The (111) surface of Co3Cu (Pm-3m) (4.1 Å film) was studied in PBE (remark: doubtful), where its spin polarization near the Fermi level equals -58.86 %.